Simulation summary

the aqueous cleavage of the Si-N bond of Si(NH2)2(OH)-N(SiH3)2 (a cluster model of silicon nitride) by acid hydrolysis with H3O⁺, 3 further explicit waters, etchant at 1 mol/L, associative path by PBE0-D3(BJ)/SMD//B3LYP-D4 (remark: this method missed its lab check) => relative Gibbs energy of the pre-reactive complex (25 °C, separated reactants as zero) -17.6 kJ/mol, Gibbs free energy of the first transition state (Si-O bond formation) relative to the separated reactants at 25 °C 4.9 kJ/mol, Gibbs free energy at 25 °C of adduct intermediate Int1 referenced to the infinitely separated reactants -14.0 kJ/mol, ΔG(TS2, 3 H transfers) vs. separated reactants at 25 °C 5.2 kJ/mol, Gibbs free energy of the second intermediate (adduct) relative to the separated reactants at 25 °C -63.1 kJ/mol, TS3 free energy referenced to the free reactants (Si-O bond making, 25 °C) -25.1 kJ/mol
the aqueous cleavage of the Si-N bond of Si(OH)3-NH2 (a cluster model of silicon nitride) by acid hydrolysis with H3O⁺, 1 further explicit water, etchant at 1 mol/L, associative path by ωB97M-V/SMD//B3LYP-D4 (remark: this method missed its lab check; with so few waters the separated reactants lie too high, so the etchant seems too reactive) => relative Gibbs energy of the pre-reactive complex (25 °C, separated reactants as zero) -27.5 kJ/mol, Gibbs free energy of the first transition state (Si-O bond formation) relative to the separated reactants at 25 °C -22.6 kJ/mol, G_rel of the intermediate (adduct, 25 °C, separated reactants as reference) -29.8 kJ/mol, free energy of the second transition state (Si–N bond breaking and hydrogen transfer) with respect to the isolated reactants at 25 °C 6.3 kJ/mol, ΔG(separated reactants → product complex) at 25 °C -90.8 kJ/mol
water-induced Si–O bond scission in the SiGe-oxide model cluster Si(OH)3-OGe(OH)3 in aqueous media, pure water, 3 explicit water molecules added, via the associative pathway by ωB97M-V/C-PCM//B3LYP-D4 (remark: this method missed its lab check) => relative Gibbs energy of the pre-reactive complex (25 °C, separated reactants as zero) 5.9 kJ/mol, Gibbs free energy at 25 °C of adduct intermediate Int1 referenced to the infinitely separated reactants 53.4 kJ/mol, ΔG(TS2, 2 H transfers) vs. separated reactants at 25 °C 85.9 kJ/mol, Gibbs free energy of the second intermediate (adduct) relative to the separated reactants at 25 °C 76.2 kJ/mol, G_rel of the 3rd intermediate (adduct, T = 25 °C, zero at isolated reactants) 60.6 kJ/mol, ΔG(separated reactants → product complex) at 25 °C 17.8 kJ/mol
aqueous TaO(OH)2-OTaO(OH)2 + H3PO4 reaction (Ta–O cleavage, Ta2O5 cluster model), with 3 extra explicit water molecules and 1 M etchant, route where the new group first attaches to the metal by r²SCAN-D4/SMD//B3LYP-D4 (remark: this method missed its lab check; includes the metal's uptake of water; the metal may hold too few waters; forms with a further bridge, which can be much lower, were left out) => relative Gibbs energy of the pre-reactive complex (25 °C, separated reactants as zero) -81.6 kJ/mol, Gibbs free energy of the first transition state (Ta-O bond formation) relative to the separated reactants at 25 °C -66.8 kJ/mol, Gibbs free energy of the first intermediate (bond intact, new non-water ligand on the metal) relative to the separated reactants at 25 °C -102.3 kJ/mol, ΔG(TS2, 2 H transfers) vs. separated reactants at 25 °C -79.0 kJ/mol, ΔG(IM2) relative to isolated reactants (bond unbroken, new metal-bound group other than H₂O, T = 25 °C) -103.3 kJ/mol, free energy of the third transition state (Ta-O bond breaking) with respect to the isolated reactants at 25 °C -61.6 kJ/mol
aqueous cleavage of the Si-O bond of Si(CH(CH3)2)(OH)2-OSiH3 (a cluster model of a low-k film or a silane's monolayer) by F⁻, plus 3 explicit H2O, etchant conc. 1 M, proceeding associatively by LC-ωPBE-D3(BJ)/SMD//B3LYP-D4 (remark: this method missed its lab check) => relative Gibbs energy of the pre-reactive complex (25 °C, separated reactants as zero) 25.3 kJ/mol, Gibbs free energy of the first transition state (Si-F bond formation) relative to the separated reactants at 25 °C 61.5 kJ/mol, G_rel of the intermediate (adduct, 25 °C, separated reactants as reference) 61.0 kJ/mol, Gibbs energy of the Si–O cleavage transition state (TS2) at 25 °C measured from the reactants at infinite separation 82.8 kJ/mol, ΔG(separated reactants → product complex) at 25 °C 46.6 kJ/mol
Si-N bond-breaking reaction in wet etching of silicon nitride by aqueous H3PO4 plus H3O⁺ (cluster model Si(NHSiH3)3-NH2), reactants plus 3 explicit H2O, preformed etchant complex conc. 1 M, associative mechanism by ωB97M-V/C-PCM//B3LYP-D4 (remark: this method missed its lab check) => relative Gibbs energy of the pre-reactive complex (25 °C, separated reactants as zero) -3.1 kJ/mol, Gibbs free energy at 25 °C of adduct intermediate Int1 referenced to the infinitely separated reactants -14.0 kJ/mol, G(TS2) − G(separated reactants) for H transfer at 25 °C -13.8 kJ/mol, Gibbs free energy of the second intermediate (adduct) relative to the separated reactants at 25 °C -48.0 kJ/mol, free energy of the third transition state (Si-N bond breaking) with respect to the isolated reactants at 25 °C -37.7 kJ/mol, ΔG(separated reactants → product complex) at 25 °C -97.5 kJ/mol
aqueous cleavage of the Si-O bond of Si(OH)3-OAl(OH)3⁻ (a cluster model of a silicate of Al) by acid hydrolysis with H3O⁺, plus 3 explicit H2O, etchant conc. 1 M, proceeding associatively by r²SCAN-D4/SMD//B3LYP-D4 (remark: this method missed its lab check; includes the metal's uptake of water; the metal may hold too few waters; forms with a further bridge, which can be much lower, were left out) => relative Gibbs energy of the pre-reactive complex (25 °C, separated reactants as zero) -29.5 kJ/mol, Gibbs free energy at 25 °C of adduct intermediate Int1 referenced to the infinitely separated reactants 40.9 kJ/mol, ΔG(TS2, 2 H transfers) vs. separated reactants at 25 °C 49.6 kJ/mol, Gibbs free energy of the second intermediate (adduct) relative to the separated reactants at 25 °C 41.3 kJ/mol, ΔG(separated reactants → product complex) at 25 °C -4.4 kJ/mol
the aqueous cleavage of the Si-O bond of Si(NHSiH3)2(OH)-OSiH3 (a cluster model of silicon oxynitride) by HF, 3 further explicit waters, etchant at 1 mol/L, associative path by ωB97M-V/C-PCM//B3LYP-D4 (remark: this method missed its lab check) => relative Gibbs energy of the pre-reactive complex (25 °C, separated reactants as zero) 42.2 kJ/mol, Gibbs free energy of the first transition state (Si-F bond formation and 2 H transfers) relative to the separated reactants at 25 °C 61.4 kJ/mol, Gibbs free energy at 25 °C of adduct intermediate Int1 referenced to the infinitely separated reactants 53.8 kJ/mol, Gibbs free energy of the second intermediate (adduct) relative to the separated reactants at 25 °C 44.1 kJ/mol, free energy of the third transition state (Si-O bond breaking) with respect to the isolated reactants at 25 °C 44.0 kJ/mol, ΔG(separated reactants → product complex) at 25 °C 15.1 kJ/mol
aqueous oxidation of the Si-H bond of Si(OSiH3)2(SiH3)-H (a cluster model of silicon's native oxide) by peracetic acid, 3 extra explicit H2O, [etchant] = 1 M, multistep oxidation pathway by PBE0-D3(BJ)/SMD//B3LYP-D4 (remark: this method missed its lab check) => relative Gibbs energy of the pre-reactive complex (25 °C, separated reactants as zero) 27.4 kJ/mol, Gibbs free energy of the first transition state (Si-O bond formation and 2 H transfers) relative to the separated reactants at 25 °C 65.0 kJ/mol, G_rel of the intermediate (adduct, 25 °C, separated reactants as reference) 64.1 kJ/mol, Gibbs free energy change from the separate reactants to transition state 2 (O–H bond formation, Si–H and O–O bond rupture, H transfer) at 25 °C 85.9 kJ/mol, ΔG(separated reactants → product complex) at 25 °C -432.0 kJ/mol
Si–O bond cleavage by HCl in the low-k organosilicate cluster model Si(OSiH3)2(CH3)-OSiH3 in aqueous solution, 3 more waters included explicitly, 1 mol dm⁻³ etchant with its components already associated, proceeds directly with no adduct by ωB97M-V/SMD//B3LYP-D4 (remark: this method missed its lab check) => relative Gibbs energy of the pre-reactive complex (25 °C, separated reactants as zero) 34.9 kJ/mol, Gibbs free energy of the transition state (Si–Cl formation, Si–O cleavage, 2 H transfers) relative to the separated reactants at 25 °C 88.5 kJ/mol, ΔG(separated reactants → product complex) at 25 °C 67.0 kJ/mol
Si-Si bond cleavage in SiH(SiH3)2-SiH3 (a cluster model of silicon) by NH2O⁻ in aqueous solution, plus 3 explicit H2O, etchant conc. 1 M, proceeding associatively by ωB97M-V/C-PCM//B3LYP-D4 (remark: this method missed its lab check) => relative Gibbs energy of the pre-reactive complex (25 °C, separated reactants as zero) 27.6 kJ/mol, Gibbs free energy of the first transition state (Si-O bond formation) relative to the separated reactants at 25 °C 27.4 kJ/mol, Gibbs free energy at 25 °C of adduct intermediate Int1 referenced to the infinitely separated reactants 6.3 kJ/mol, Gibbs energy of the 2nd intermediate with respect to the infinitely separated reactants at 25 °C (bond ruptured, new group attached to the centre) 38.2 kJ/mol, ΔG(TS3) vs. separated reactants (Si–O formation, H transfer, 25 °C) 55.7 kJ/mol, ΔG(separated reactants → product complex) at 25 °C -57.9 kJ/mol
aqueous Sn(OH)3-OSn(OH)3 + HBr reaction (Sn–O cleavage, SnO2 cluster model), 3 extra explicit H2O, [preassociated etchant] = 1 M, via initial coordination of the entering group to the metal by ωB97M-V/C-PCM//B3LYP-D4 (remark: this method missed its lab check; includes the metal's uptake of water; the metal may hold too few waters; forms with a further bridge, which can be much lower, were left out) => relative Gibbs energy of the pre-reactive complex (25 °C, separated reactants as zero) -100.0 kJ/mol, ΔG‡(TS1) vs. separated reactants (Sn–Br formation + H transfer, 25 °C) -77.5 kJ/mol, G(intermediate) − G(separated reactants) at 25 °C (bond intact, new non-aqua ligand on the metal) -146.8 kJ/mol, Gibbs energy of the Sn–O cleavage transition state (TS2) at 25 °C measured from the reactants at infinite separation -98.9 kJ/mol, ΔG(separated reactants → product complex) at 25 °C -98.6 kJ/mol
wet-chemical oxidation of the Si-C bond in a SiOCH low-k dielectric (Si(OSiH3)3-CH3 cluster) by aqueous H2SO5, stepwise oxidation by 1 molar preassociated etchant with 3 added explicit waters by ωB97M-V/C-PCM//B3LYP-D4 (remark: this method missed its lab check) => relative Gibbs energy of the pre-reactive complex (25 °C, separated reactants as zero) 32.2 kJ/mol, Gibbs free energy of the first transition state (Si-O bond formation and 2 H transfers) relative to the separated reactants at 25 °C 104.2 kJ/mol, G_rel of the intermediate (adduct, 25 °C, separated reactants as reference) 109.6 kJ/mol, ΔG(separated reactants → product complex) at 25 °C -313.5 kJ/mol
Si-N bond-breaking reaction in wet etching of silicon nitride by aqueous H3PO4 plus H3O⁺ (cluster model SiF3-NHSiH3), reactants plus 3 explicit H2O, preformed etchant complex conc. 1 M, associative mechanism by PBE0-D3(BJ)/SMD//B3LYP-D4 (remark: this method missed its lab check) => relative Gibbs energy of the pre-reactive complex (25 °C, separated reactants as zero) 29.9 kJ/mol, Gibbs free energy at 25 °C of adduct intermediate Int1 referenced to the infinitely separated reactants 16.7 kJ/mol, G(TS2) − G(separated reactants) for H transfer at 25 °C 26.7 kJ/mol, Gibbs free energy of the second intermediate (adduct) relative to the separated reactants at 25 °C -13.9 kJ/mol, ΔG(TS3) vs. separated reactants (Si–O formation, H transfer, 25 °C) 0.7 kJ/mol, G_rel of the 3rd intermediate (adduct, T = 25 °C, zero at isolated reactants) -33.2 kJ/mol
the aqueous cleavage of the Hf-N bond of Hf(NH2)3-NHHf(NH2)3 (a cluster model of a nitrogen-rich nitride of Hf) by acid hydrolysis with H3O⁺, 3 further explicit waters, etchant at 1 mol/L, hydrolysis by ωB97M-V/SMD//B3LYP-D4 (remark: this method missed its lab check; includes the metal's uptake of water; the metal may hold too few waters; forms with a further bridge, which can be much lower, were left out) => relative Gibbs energy of the pre-reactive complex (25 °C, separated reactants as zero) -483.7 kJ/mol, Gibbs energy of the activated complex for hafnium–nitrogen bond rupture minus that of the isolated reactants at 25 °C -447.7 kJ/mol, ΔG(separated reactants → product complex) at 25 °C -458.9 kJ/mol
aqueous-phase hydrolysis of the Si-C linkage by H3O⁺ in the SiF3-CH3 cluster representing a low-κ organosilicate dielectric, plus 3 explicit H2O, etchant conc. 1 M, proceeding associatively by PBE0-D3(BJ)/SMD//B3LYP-D4 (remark: this method missed its lab check; probably too high, as the hydronium must stay beside the bond) => relative Gibbs energy of the pre-reactive complex (25 °C, separated reactants as zero) 35.5 kJ/mol, ΔG‡(TS1) vs. separated reactants (Si–O formation + H transfer, 25 °C) 104.3 kJ/mol, Gibbs free energy at 25 °C of adduct intermediate Int1 referenced to the infinitely separated reactants 81.2 kJ/mol, Gibbs energy change from the separated reactants to transition state 2 (formation of the Si–O bond accompanied by hydrogen transfer) at 25 °C 135.3 kJ/mol, Gibbs free energy of the second intermediate (adduct) relative to the separated reactants at 25 °C 109.1 kJ/mol, G_rel of the 3rd intermediate (adduct, T = 25 °C, zero at isolated reactants) 66.9 kJ/mol
aqueous cleavage of the Si-N bond of Si(OH)3-NHSiH3 (a cluster model of silicon nitride) by water (helped by NH4⁺), plus 3 explicit H2O, etchant conc. 1 M, proceeding associatively by ωB97M-V/SMD//B3LYP-D4 (remark: this method missed its lab check) => relative Gibbs energy of the pre-reactive complex (25 °C, separated reactants as zero) 21.1 kJ/mol, ΔG‡(TS1) vs. separated reactants (Si–O formation + H transfer, 25 °C) 71.1 kJ/mol, Gibbs free energy at 25 °C of adduct intermediate Int1 referenced to the infinitely separated reactants 61.4 kJ/mol, ΔG(TS2, 2 H transfers) vs. separated reactants at 25 °C 64.3 kJ/mol, Gibbs free energy of the second intermediate (adduct) relative to the separated reactants at 25 °C 27.3 kJ/mol, free energy of the third transition state (Si-N bond breaking) with respect to the isolated reactants at 25 °C 35.3 kJ/mol
the aqueous cleavage of the Ge-N bond of Ge(OH)3-NHGe(OH)3 (a cluster model of the oxidised surface of a nitride of Ge) by HF, 3 further explicit waters, etchant at 1 mol/L, associative path by ωB97M-V/SMD//B3LYP-D4 (remark: this method missed its lab check) => relative Gibbs energy of the pre-reactive complex (25 °C, separated reactants as zero) 20.3 kJ/mol, ΔG‡(TS1) vs. separated reactants (Ge–F formation + H transfer, 25 °C) 25.3 kJ/mol, Gibbs free energy at 25 °C of adduct intermediate Int1 referenced to the infinitely separated reactants 15.7 kJ/mol, G(TS2) − G(separated reactants) for H transfer at 25 °C 23.6 kJ/mol, Gibbs free energy of the second intermediate (adduct) relative to the separated reactants at 25 °C -20.2 kJ/mol, free energy of the third transition state (Ge-N bond breaking) with respect to the isolated reactants at 25 °C 1.0 kJ/mol
hydrolytic scission of the Si–O bond of Si(CH3)3–OSiH3, a molecular model of low-k organosilicate glass, promoted by ethylenediamine (EDA) in water, plus 3 explicit H2O, etchant conc. 1 M, proceeding associatively by r²SCAN-D4/SMD//B3LYP-D4 (remark: this method missed its lab check) => relative Gibbs energy of the pre-reactive complex (25 °C, separated reactants as zero) 22.8 kJ/mol, ΔG‡(TS1) vs. separated reactants (Si–O formation + H transfer, 25 °C) 85.0 kJ/mol, G_rel of the intermediate (adduct, 25 °C, separated reactants as reference) 81.1 kJ/mol, Gibbs energy of the Si–O cleavage transition state (TS2) at 25 °C measured from the reactants at infinite separation 85.3 kJ/mol, ΔG(separated reactants → product complex) at 25 °C 19.6 kJ/mol
SiON wet-etch step in which HF2⁻ cleaves the Si-N bond of the model cluster Si(OSiH3)2(NH2)-NHSiH3 in water, plus 3 explicit H2O, etchant conc. 1 M, proceeding associatively by r²SCAN-D4/SMD//B3LYP-D4 (remark: this method missed its lab check) => relative Gibbs energy of the pre-reactive complex (25 °C, separated reactants as zero) 25.1 kJ/mol, Gibbs free energy of the first transition state (Si-F bond formation) relative to the separated reactants at 25 °C 32.9 kJ/mol, Gibbs free energy at 25 °C of adduct intermediate Int1 referenced to the infinitely separated reactants -31.0 kJ/mol, free energy of the second transition state (formation of the Si–F bond) relative to the isolated reactants at 25 °C 5.6 kJ/mol, Gibbs free energy of the second intermediate (adduct) relative to the separated reactants at 25 °C -30.0 kJ/mol, TS3 free energy referenced to the free reactants (H transfer, 25 °C) -11.5 kJ/mol
the aqueous cleavage of the Si-F bond of Si(OSiH3)(OH)2-F (a cluster model of fluorinated SiO2) by water (helped by HF), 3 further explicit waters, etchant at 1 mol/L, associative path by PBE0-D3(BJ)/SMD//B3LYP-D4 (remark: this method missed its lab check) => relative Gibbs energy of the pre-reactive complex (25 °C, separated reactants as zero) 11.2 kJ/mol, ΔG‡(TS1) vs. separated reactants (Si–O formation + H transfer, 25 °C) 64.9 kJ/mol, G_rel of the intermediate (adduct, 25 °C, separated reactants as reference) 52.1 kJ/mol, free energy of the second transition state (Si–F bond breaking and hydrogen transfer) with respect to the isolated reactants at 25 °C 75.8 kJ/mol, ΔG(separated reactants → product complex) at 25 °C 33.4 kJ/mol
cleavage of the Ge–Ge bond in GeH(GeH3)F-GeH3 (Ge cluster model) by HF in aqueous solution, plus 3 explicit H2O, etchant conc. 1 M, proceeding associatively by PBE0-D3(BJ)/SMD//B3LYP-D4 (remark: this method missed its lab check) => relative Gibbs energy of the pre-reactive complex (25 °C, separated reactants as zero) 22.3 kJ/mol, Gibbs free energy at 25 °C of adduct intermediate Int1 referenced to the infinitely separated reactants 45.6 kJ/mol, Gibbs energy of the 2nd intermediate with respect to the infinitely separated reactants at 25 °C (bond ruptured, new group attached to the centre) 145.8 kJ/mol, ΔG(separated reactants → product complex) at 25 °C 28.8 kJ/mol
aqueous cleavage of the Si-O bond of SiH-O at a corner of the cage Si4O6, whose other corners bear H (a cluster model of hydrogen silsesquioxane) by water, pure water, 3 explicit water molecules added, via the associative pathway by r²SCAN-D4/SMD//B3LYP-D4 (remark: this method missed its lab check) => relative Gibbs energy of the pre-reactive complex (25 °C, separated reactants as zero) 25.5 kJ/mol, Gibbs free energy at 25 °C of adduct intermediate Int1 referenced to the infinitely separated reactants 19.0 kJ/mol, Gibbs free energy of the second intermediate (adduct) relative to the separated reactants at 25 °C 39.2 kJ/mol, ΔG(separated reactants → product complex) at 25 °C -65.1 kJ/mol
the aqueous oxidation of the Si-Si bond of Si(SiH3)(CH3)(OH)-SiH3 (a cluster model of silicon with carbon) by peracetic acid, 3 further explicit waters, etchant at 1 mol/L, multistep oxidation by LC-ωPBE-D3(BJ)/SMD//B3LYP-D4 (remark: this method missed its lab check) => relative Gibbs energy of the pre-reactive complex (25 °C, separated reactants as zero) 21.8 kJ/mol, Gibbs free energy of the first transition state (Si-O bond formation) relative to the separated reactants at 25 °C 105.5 kJ/mol, G_rel of the intermediate (adduct, 25 °C, separated reactants as reference) 51.3 kJ/mol, Gibbs energy at 25 °C of the second activated complex (formation of Si–O, scission of Si–Si and O–O, transfer of hydrogen) taking the separated reactants as zero 103.0 kJ/mol, ΔG(separated reactants → product complex) at 25 °C -513.0 kJ/mol